At the r²SCAN level, Zr3Co (I-42m) shows a DOS at the Fermi level of 1.07 per eV per atom. According to r2SCAN+rVV10, BaAg2GaTe4 (I-42m) has a colour parameter L* of 60, a CIE a* of -1, a CIELAB b* of -7 and a CIELAB chroma of 7.